HSE06 on r²SCAN geometries gives a Zn atom (bonded to 4 O; 3.11 Å from the defect) at an O vacancy holding one H (charge +1; as H on metal; the missing O was bonded to 1 Ga and 2 Zn; nearest metals Ga at 1.8 Å, Zn at 2.1 Å, Zn at 2.8 Å, Zn at 3.2 Å and Zn at 3.3 Å) in amorphous In-Ga-Zn oxide (In:Ga:Zn = 1:1:4) (remark: such values missed their lab check; a learned potential made the glass) an electric quadrupole interaction constant C_Q(⁶⁷Zn) of 43.8 MHz.
HSE06 on r²SCAN geometries predicts that a Zn atom (bonded to 5 O; 3.90 Å from the defect) at an O vacancy holding one H (charge +1; as H on metal; the missing O was bonded to 1 In, 2 Ga and 1 Zn; nearest metals Ga at 1.8 Å, Zn at 2.1 Å, Ga at 2.3 Å, In at 2.4 Å and Ga at 3.5 Å) in a-InGaZnO (In:Ga:Zn = 1:4:1) (remark: such values missed their lab check; a learned potential made the glass) has an electric quadrupole interaction constant C_Q(⁶⁷Zn) of 25.9 MHz.
LAK on r²SCAN geometries predicts that a Zn atom (bonded to 5 O at 2.02 to 2.19 Å) in amorphous In-Zn-O with In:Zn = 1:2 (pristine, quenched model 6) (remark: such values missed their lab check; a learned potential made the glass) has an electric quadrupole interaction constant C_Q(⁶⁷Zn) of 21.0 MHz.
HSE06 on r²SCAN geometries gives a Zn atom (bonded to 4 O; 2.80 Å from the defect) at an O vacancy (charge +2; the missing O was bonded to 2 In and 1 Zn; nearest metals In at 2.3 Å, In at 2.5 Å, Zn at 2.8 Å, Ga at 2.9 Å and Ga at 3.0 Å) in a-InGaZnO (In:Ga:Zn = 2:1:3) (remark: such values missed their lab check; a learned potential made the glass; the sign means little, as η is near 1) an electric quadrupole interaction constant C_Q(⁶⁷Zn) of -37.1 MHz.
DFT-r2SCAN predicts that a Zn atom (bonded to 4 O; to 5 O without the defect; 3.79 Å from the defect) at interstitial H (charge -1; as a hydroxyl; nearest metals Zn at 2.4 Å, Zn at 2.4 Å, Ga at 2.5 Å, Zn at 2.9 Å and Zn at 3.1 Å) in amorphous Ga-Zn-O with Ga:Zn = 1:2 (remark: such values missed their lab check; a learned potential made the glass; metals trap two of the electrons, and in HSE06 such forms are almost never as stable as charge +1; includes a lasting rearrangement of the glass) has an electric quadrupole interaction constant C_Q(⁶⁷Zn) of -15.8 MHz and an EFG asymmetry parameter η of 0.21.
DFT-r2SCAN predicts that a Zn atom (bonded to 4 O; 3.86 Å from the defect) at an O vacancy (charge +2; the missing O was bonded to 4 Zn; nearest metals Zn at 2.3 Å, Zn at 2.4 Å, Zn at 2.6 Å, Zn at 3.3 Å and Zn at 3.4 Å) in amorphous Ga-Zn oxide (Ga:Zn = 1:5) (remark: such values missed their lab check; a learned potential made the glass) has an electric quadrupole interaction constant C_Q(⁶⁷Zn) of 19.4 MHz and an EFG asymmetry parameter η of 0.58.
r²SCAN with semicore states predicts that a Zn atom (bonded to 5 O at 1.97 to 2.22 Å) in amorphous Ga-Zn-O with Ga:Zn = 1:1 (pristine, quenched model 4) (remark: such values missed their lab check; a learned potential made the glass) has an electric quadrupole interaction constant C_Q(⁶⁷Zn) of -15.0 MHz.
DFT-r2SCAN predicts that a Zn atom (bonded to 4 O; 3.78 Å from the defect) at interstitial H (charge +1; as a hydroxyl; nearest metals Ga at 2.3 Å, Ga at 2.4 Å, Ga at 2.6 Å, Ga at 3.3 Å and Ga at 3.3 Å) in amorphous Ga-Zn oxide (Ga:Zn = 2:1) (remark: such values missed their lab check; a learned potential made the glass) has an electric quadrupole interaction constant C_Q(⁶⁷Zn) of 44.1 MHz and an EFG asymmetry parameter η of 0.47.
HSE06 on r²SCAN geometries gives a Zn atom (bonded to 4 O; 3.98 Å from the defect) at interstitial H (charge +1; as a hydroxyl; nearest metals In at 2.6 Å, In at 2.7 Å, In at 3.0 Å, In at 3.1 Å and In at 3.1 Å) in amorphous In-Zn-O with In:Zn = 2:1 (remark: such values missed their lab check; a learned potential made the glass; includes a lasting rearrangement of the glass) an electric quadrupole interaction constant C_Q(⁶⁷Zn) of 16.4 MHz.
LAK on r²SCAN geometries predicts that a Zn atom (bonded to 4 O at 1.93 to 2.06 Å) (the lower in coupling of 2 such) in amorphous In-Zn-O with In:Zn = 1:5 (pristine, quenched model 4) (remark: such values missed their lab check; a learned potential made the glass) has an electric quadrupole interaction constant C_Q(⁶⁷Zn) of 17.1 MHz.
DFT-r2SCAN gives a Zn atom (bonded to 4 O; 3.68 Å from the defect) at an O vacancy (charge +2; the missing O was bonded to 2 In and 2 Zn; nearest metals In at 2.4 Å, In at 2.5 Å, Zn at 2.5 Å, Zn at 2.9 Å and Zn at 2.9 Å) in amorphous In-Zn-O with In:Zn = 1:3 (remark: such values missed their lab check; a learned potential made the glass; the sign means little, as η is near 1) an electric quadrupole interaction constant C_Q(⁶⁷Zn) of 10.6 MHz and an EFG asymmetry parameter η of 0.97.
DFT-r2SCAN predicts that a Zn atom (bonded to 4 O; 3.12 Å from the defect) at an O vacancy holding two H (charge +2; as one H on metal and a hydroxyl; the missing O was bonded to 2 Ga and 1 Zn; nearest metals Ga at 1.7 Å, Zn at 2.1 Å, Ga at 2.9 Å, Ga at 3.1 Å and Zn at 3.3 Å) in a-InGaZnO (In:Ga:Zn = 1:2:1) (remark: such values missed their lab check; a learned potential made the glass; includes a lasting rearrangement of the glass) has an electric quadrupole interaction constant C_Q(⁶⁷Zn) of 43.6 MHz and an EFG asymmetry parameter η of 0.23.
HSE06 on r²SCAN geometries gives a Zn atom (neighbours O at 1.91, 1.97 and 2.05 Å; H at 1.87 Å; nearest metal Zn at 3.12 Å; 1.87 Å from the defect) at an O vacancy holding one H (charge +1; as H on metal; the missing O was bonded to 2 In and 2 Zn; nearest metals Zn at 1.9 Å, In at 2.0 Å, Zn at 2.3 Å, In at 2.4 Å and Ga at 3.4 Å) in amorphous InGaZnO4 (cooled at 3 K/ps) (remark: such values missed their lab check; a learned potential made the glass) an electric quadrupole interaction constant C_Q(⁶⁷Zn) of -26.8 MHz and an EFG asymmetry parameter η of 0.41.
HSE06 on r²SCAN geometries gives a Zn atom (bonded to 4 O; 3.26 Å from the defect) at an O vacancy (charge +2; the missing O was bonded to 1 In and 2 Ga; nearest metals Ga at 2.4 Å, In at 2.5 Å, Ga at 2.5 Å, Zn at 2.9 Å and Zn at 3.3 Å) in a-InGaZnO (In:Ga:Zn = 1:3:2) (remark: such values missed their lab check; a learned potential made the glass) an electric quadrupole interaction constant C_Q(⁶⁷Zn) of 19.9 MHz.
LAK on r²SCAN geometries gives a Zn atom (bonded to 4 O; 3.30 Å from the defect) at interstitial H (charge +1; as a hydroxyl; nearest metals Zn at 2.6 Å, In at 2.7 Å, In at 3.0 Å, In at 3.0 Å and In at 3.0 Å) in a-InGaZnO (In:Ga:Zn = 2:1:1) (remark: such values missed their lab check; a learned potential made the glass; includes a lasting rearrangement of the glass) an electric quadrupole interaction constant C_Q(⁶⁷Zn) of 16.7 MHz.
LAK on r²SCAN geometries predicts that a Zn atom (bonded to 4 O; 3.89 Å from the defect) at an O vacancy (charge 0; the missing O was bonded to 2 Ga and 1 Zn; nearest metals Ga at 1.5 Å, Ga at 1.7 Å, Zn at 2.0 Å, Zn at 3.5 Å and Ga at 3.6 Å) in a-InGaZnO (In:Ga:Zn = 1:1:2) (remark: such values missed their lab check; a learned potential made the glass) has an electric quadrupole interaction constant C_Q(⁶⁷Zn) of -14.1 MHz.
r²SCAN with semicore states gives a Zn atom (bonded to 4 O at 1.96 to 2.08 Å) in a-InGaZnO (In:Ga:Zn = 5:1:3) (pristine, quenched model 5) (remark: such values missed their lab check; a learned potential made the glass) an electric quadrupole interaction constant C_Q(⁶⁷Zn) of -10.4 MHz.
HSE06 on r²SCAN geometries gives a Zn atom (bonded to 4 O; 2.96 Å from the defect) at interstitial H (charge -1; as a hydroxyl; nearest metals Zn at 2.6 Å, Zn at 2.6 Å, In at 2.7 Å, In at 2.7 Å and Zn at 3.0 Å) in amorphous In-Zn-O with In:Zn = 1:1 (remark: such values missed their lab check; a learned potential made the glass; it may ionize in a larger cell; metals trap two of the electrons, and in HSE06 such forms are almost never as stable as charge +1; includes a lasting rearrangement of the glass) an electric quadrupole interaction constant C_Q(⁶⁷Zn) of 8.7 MHz.
LAK on r²SCAN geometries predicts that a Zn atom (bonded to 4 O at 1.91 to 2.05 Å) in amorphous Ga-Zn-O with Ga:Zn = 5:1 (pristine, quenched model 6) (remark: such values missed their lab check; a learned potential made the glass) has an electric quadrupole interaction constant C_Q(⁶⁷Zn) of 20.7 MHz.
LAK on r²SCAN geometries predicts that a Zn atom (bonded to 4 O at 1.90 to 2.06 Å) in a-InGaZnO (In:Ga:Zn = 1:3:6) (pristine, quenched model 7) (remark: such values missed their lab check; a learned potential made the glass) has an electric quadrupole interaction constant C_Q(⁶⁷Zn) of 25.3 MHz.
HSE06 on r²SCAN geometries predicts that a Zn atom (bonded to 4 O; 3.29 Å from the defect) at two interstitial H from a split H2 (charge 0; as one H on metal and a hydroxyl; the metals nearest to either H are Zn at 1.6 Å, In at 2.7 Å, In at 2.8 Å, Zn at 2.8 Å and In at 3.1 Å) in amorphous In-Ga-Zn oxide (In:Ga:Zn = 2:1:2) (remark: such values missed their lab check; a learned potential made the glass) has an electric quadrupole interaction constant C_Q(⁶⁷Zn) of -19.9 MHz.